Computed values

Q: What does r2SCAN meta-GGA give for Tl2HgSiTe4 [I-42m]?
A: The bulk modulus B0 is 24 GPa.

Q: What does r2SCAN+rVV10 give for In8Se [I4/mmm]?
A: The cell volume per atom is 25.8 Å^3/atom.

Q: What does r2SCAN, from the Fermi surface give for Y2Cu2Sn [Cmmm]?
A: The average plasma frequency is 4.17 eV.

Q: What does r2SCAN meta-GGA give for ScCu2In5 [Cmcm]?
A: The cell volume per atom is 20.7 Å^3/atom.

Q: What does r2SCAN meta-GGA give for cubic CdO2?
A: The bulk modulus B0 is 126 GPa.

Task: estimate the r2SCAN meta-GGA result for a (11-20)-oriented surface of Hf3Te4 [P6_3/m] (slab: large).
Answer: energy of hydrogen adsorption with the regularized-restored SCAN (r²SCAN) functional -1.32 eV

Task: estimate the r2SCAN meta-GGA result for BaMg5Hg2 [Immm].
Answer: E_form -0.28 eV/atom

Q: What does r2SCAN+rVV10 give for a (100)-oriented surface of CdMnI4 [C2/m]?
A: The semi-local DFT electron affinity (EA) is 4.22 eV and the semilocal ionization energy is 6.05 eV.